Mn2O6Ti (P-31m, #162); r2SCAN+U; bulk modulus 243 GPa